With LAK on r2SCAN geometries, we obtain for a Zn atom (bonded to 4 O; 3.84 Å from the defect) at an O vacancy holding two H (charge +2; as one H on metal and a hydroxyl; the missing O was bonded to 1 In and 2 Ga; nearest metals Ga at 1.7 Å, In at 2.2 Å, Ga at 2.5 Å, Zn at 3.0 Å and Ga at 3.5 Å) in amorphous InGaZnO4 of low density (5.53 g/cm³) (remark: such values missed their lab check; a learned potential made the glass) a ⁶⁷Zn quadrupole coupling C_Q (eQV_zz/h) of 27.4 MHz.
With LAK on r2SCAN geometries, we obtain for a Zn atom (bonded to 4 O at 1.96 to 2.10 Å) (the lower in coupling of 2 such) in amorphous In-Zn oxide (In:Zn = 1:3) (defect-free, quenched sample 4) (remark: such values missed their lab check; a learned potential made the glass) a ⁶⁷Zn quadrupole coupling C_Q (eQV_zz/h) of 16.5 MHz.